Computed values

Formula, Case, Method, Remark, Result
fluorine substituting for oxygen in amorphous InGaZnO₄, "at an O site originally bonded to Ga at 1.92 Å, Zn at 2.00 Å, Ga at 2.11 Å, In at 2.25 Å", r2SCAN, a learned potential made the glass; not checked against measurements; one site in one model, "energy of reaction of ½F₂ with the oxygen vacancy of charge 0 to give a filled site of charge +1 (Fermi level at the bottom of the conduction band, negative if energetically favourable) -5.52 eV; energy of reaction of ½F₂ with the oxygen vacancy of charge +2 to give a filled site of charge +1 (Fermi level at the bottom of the conduction band, negative if energetically favourable) -4.72 eV"
fluorine substituting for oxygen in amorphous indium gallium zinc oxide (In:Ga:Zn = 3:2:1), "O site, original bond lengths 1.97 Å (Ga) and 2.12, 2.19, 2.22 Å (In)", HISS, a learned potential made the glass; not checked against measurements; one site in one model, "energy of reaction of ½F₂ with the oxygen vacancy of charge 0 to give a filled site of charge +1 (Fermi level at the bottom of the conduction band, negative if energetically favourable) -5.07 eV; energy of reaction of ½F₂ with the oxygen vacancy of charge +2 to give a filled site of charge +1 (Fermi level at the bottom of the conduction band, negative if energetically favourable) -5.46 eV"
amorphous indium gallium oxide (3:1 In:Ga) with one O replaced by F, at an O site with original bond lengths of 1.81 and 1.99 Å (Ga–O) and 2.10 Å (In–O), HSE06, a learned potential made the glass; not checked against measurements; one site in one model, "energy of reaction of ½F₂ with the oxygen vacancy of charge 0 to give a filled site of charge +1 (Fermi level at the bottom of the conduction band, negative if energetically favourable) -4.33 eV; energy of reaction of ½F₂ with the oxygen vacancy of charge +2 to give a filled site of charge +1 (Fermi level at the bottom of the conduction band, negative if energetically favourable) -3.91 eV"
fluorine substituting for oxygen in amorphous indium gallium zinc oxide (In:Ga:Zn = 10:1:1), "first shell of the O site before the defect is introduced: Ga at 1.84 Å, In at 2.04 and 2.14 Å", DD-PBE0, a learned potential made the glass; not checked against measurements; one site in one model, "energy of reaction of ½F₂ with the oxygen vacancy of charge 0 to give a filled site of charge +1 (Fermi level at the bottom of the conduction band, negative if energetically favourable) -3.71 eV; energy of reaction of ½F₂ with the oxygen vacancy of charge +2 to give a filled site of charge +1 (Fermi level at the bottom of the conduction band, negative if energetically favourable) -4.21 eV"
amorphous indium zinc oxide (1:3 In:Zn) with one O replaced by N, "where the host O atom was bonded to In at 2.08, 2.11 and 2.35 Å and to Zn at 2.15 Å", DD-PBE0, "a learned potential made the glass; not checked against measurements, and a related check on crystals missed; one site in one model", "energy of reaction of ½N₂ with the oxygen vacancy of charge 0 to give a filled site of charge -1 (Fermi level at the bottom of the conduction band, negative if energetically favourable) 1.14 eV; energy of reaction of ½N₂ with the oxygen vacancy of charge +2 to give a filled site of charge -1 (Fermi level at the bottom of the conduction band, negative if energetically favourable) 1.03 eV"
N on O's site in amorphous In-Ga-Zn oxide (In:Ga:Zn = 2:1:1), "at an O site originally bonded to In at 2.02 Å, In at 2.06 Å, In at 2.12 Å", HSE06 (relaxed in HSE06), "a learned potential made the glass; not checked against measurements, and a related check on crystals missed; one site in one model", "energy of reaction of ½N₂ with the oxygen vacancy of charge 0 to give a filled site of charge -1 (Fermi level at the bottom of the conduction band, negative if energetically favourable) 1.65 eV; energy of reaction of ½N₂ with the oxygen vacancy of charge +2 to give a filled site of charge -1 (Fermi level at the bottom of the conduction band, negative if energetically favourable) 1.07 eV"
nitrogen substituting for oxygen in amorphous indium gallium zinc oxide (In:Ga:Zn = 1:1:4), "4-fold O site, pre-defect Zn–O distances 1.99/2.03/2.04/2.09 Å", HSE06 (relaxed in HSE06), "a learned potential made the glass; not checked against measurements, and a related check on crystals missed; one site in one model", "energy of reaction of ½N₂ with the oxygen vacancy of charge 0 to give a filled site of charge -1 (Fermi level at the bottom of the conduction band, negative if energetically favourable) -0.28 eV; energy of reaction of ½N₂ with the oxygen vacancy of charge +2 to give a filled site of charge -1 (Fermi level at the bottom of the conduction band, negative if energetically favourable) -0.60 eV"
amorphous gallium zinc oxide (1:5 Ga:Zn) with one O replaced by F, at an O site with original bond lengths of 1.88 and 1.90 Å (Zn–O) and 1.98 Å (Ga–O), r2SCAN, a learned potential made the glass; not checked against measurements; one site in one model, "energy of reaction of ½F₂ with the oxygen vacancy of charge 0 to give a filled site of charge +1 (Fermi level at the bottom of the conduction band, negative if energetically favourable) -4.40 eV; energy of reaction of ½F₂ with the oxygen vacancy of charge +2 to give a filled site of charge +1 (Fermi level at the bottom of the conduction band, negative if energetically favourable) -4.58 eV"
amorphous indium zinc oxide (2:1 In:Zn) with one O replaced by Cl, "4-fold O site, pre-defect In–O distances 2.13/2.17/2.18/2.24 Å", r2SCAN, a learned potential made the glass; not checked against measurements; one site in one model, "energy of reaction of ½Cl₂ with the oxygen vacancy of charge +2 to give a filled site of charge +1 (Fermi level at the bottom of the conduction band, negative if energetically favourable) -0.52 eV"
N on O's site in amorphous In-Ga-Zn oxide (In:Ga:Zn = 1:1:2), "at an O site originally bonded to Zn at 1.98 Å, In at 2.11 Å, Zn at 2.13 Å, In at 2.21 Å", DD-PBE0, "a learned potential made the glass; not checked against measurements, and a related check on crystals missed; one site in one model", "energy of reaction of ½N₂ with the oxygen vacancy of charge 0 to give a filled site of charge -1 (Fermi level at the bottom of the conduction band, negative if energetically favourable) -0.26 eV; energy of reaction of ½N₂ with the oxygen vacancy of charge +2 to give a filled site of charge -1 (Fermi level at the bottom of the conduction band, negative if energetically favourable) -1.83 eV"